HCOOH* → COOH* + H* on Mo(110) precovered with 10.7 CO/nm², cell cross-section 1.12 nm^2; RPBE//rev-vdW-DF2 (remark: the barrier may be too high, as the path starts above the reactants' lowest state; any barrier to entering the layer is left out); transition-state energy relative to the gas-phase reactant: 1.84 eV
HCHO* → HCO* + H* on Ru(0001) precovered with 1.3 dmpd nm⁻², 1.59 nm² cell, dmpd: 2,4-dimethylpentadienyl; rev-vdW-DF2 (remark: this method missed its lab check on clean surfaces' barriers; any barrier to entering the layer is left out); transition-state energy relative to the gas-phase reactant: -1.18 eV
reaction Al(N(CH3)2)3* → Al(N(CH3)2)2* + N(CH3)2* on Al-terminated θ-CuAl2(001) precovered with 3.3 (Cp) per nm², cell cross-section 1.83 nm^2; RPBE//rev-vdW-DF2 (remark: the surface itself rearranges; the layer rearranges into a higher form than its reference, and a lower one may exist; the search may have missed a lower arrangement of the layer); transition-state energy relative to the gas-phase reactant: 2.92 eV
elementary step SiCl4* → SiCl3* + Cl* on the Co/Si-terminated CoSi(100) surface precovered by 0.6 iPr-dad nm⁻², 1.56 nm² cell, iPr-dad: 1,4-diisopropyl-1,4-diazabutadiene; rev-vdW-DF2 (remark: this method missed its lab check on clean surfaces' barriers; any barrier to entering the layer is left out; DFT didn't follow the whole path); transition-state energy relative to the gas-phase reactant: -0.42 eV
surface reaction HCHO* → HCO* + H* over Ir(111) at a Me-amd coverage of 2.5 per nm², 1.61 nm² cell, Me-amd: N,N'-dimethylacetamidinate; rev-vdW-DF2 (remark: this method missed its lab check on clean surfaces' barriers; any barrier to entering the layer is left out); transition-state energy relative to the gas-phase reactant: -0.99 eV
dissociation of adsorbed RhCl(CO)2 to adsorbed RhCl(CO) and CO on the Rh(111) surface with C2H5 preadsorbed at a coverage of 5.0 nm⁻², cell cross-section 1.01 nm^2; r2SCAN+rVV10//rev-vdW-DF2 (remark: the same calculation in rev-vdW-DF2 missed its lab check on clean surfaces' barriers; the saddle has no imaginary mode on a rigid slab; the slab's lower magnetic state isn't used; the top lies below the separated reactants or products); transition-state energy relative to the gas-phase reactant: -2.85 eV; change in apparent activation energy relative to the clean surface, both measured from the gas phase: 0.98 eV
Si2H6* → SiH3SiH2* + H* on Cl-precovered Ni/Si-terminated NiSi(111) (6.9 Cl/nm²), cell cross-section 1.16 nm^2; RPBE//rev-vdW-DF2 (remark: the surface itself rearranges; any barrier to entering the layer is left out); transition-state energy relative to the gas-phase reactant: 0.88 eV
SiHCl3* dissociation to SiCl3* + H* over Si-precovered, Si-terminated tetragonal MoSi2(112) (16.9 adatoms/nm²), cell cross-section 1.24 nm^2; rev-vdW-DF2 (remark: this method missed its lab check on clean surfaces' barriers; the layer has a lower arrangement that the search missed; the surface itself rearranges; counts from the reactant's rearranged layer); transition-state energy relative to the gas-phase reactant: -0.09 eV; change in apparent activation energy relative to the clean surface, both measured from the gas phase: -0.19 eV
the reaction Si3H8* → SiH3SiHSiH3* + H* on Si-terminated NiSi2(111) precovered with 1.7 PF3 per nm², 1.15 nm² cell; RPBE//rev-vdW-DF2; transition-state energy relative to the gas-phase reactant: 1.03 eV
the reaction SiH2I2* → SiH2I* + I* on Si-terminated NbSi2(10-12) precovered with 16.3 F per nm², 1.53 nm² cell; optB88-vdW//rev-vdW-DF2 (remark: the same calculation in rev-vdW-DF2 missed its lab check on clean surfaces' barriers; the layer has a lower arrangement that the search missed; the surface itself rearranges; the layer rearranges into a higher form than its reference, and a lower one may exist; may include a further rebuilding of the surface; only an estimate, as no saddle converged); transition-state energy relative to the gas-phase reactant: 1.79 eV
reaction Ru(chd)(CO)3* → Ru(CO)3* + chd* on Al-terminated RuAl(100) precovered with 4.3 C2H5 per nm², 1.61 nm² cell, chd: 1,3-cyclohexadiene; optB88-vdW//rev-vdW-DF2 (remark: the same calculation in rev-vdW-DF2 missed its lab check on clean surfaces' barriers; any barrier to entering the layer is left out); transition-state energy relative to the gas-phase reactant: -0.12 eV
reaction SiH3N(CH3)2* → N(CH3)2* + SiH3* on Ni-terminated δ-Ni2Si(100) (axes b < a < c) precovered with 5.7 CO per nm², cell cross-section 1.05 nm^2; optB88-vdW//rev-vdW-DF2 (remark: the same calculation in rev-vdW-DF2 missed its lab check on clean surfaces' barriers; the layer rearranges into a higher form than its reference, and a lower one may exist; only an estimate, as no saddle converged); transition-state energy relative to the gas-phase reactant: -0.73 eV; change in apparent activation energy relative to the clean surface, both measured from the gas phase: 0.54 eV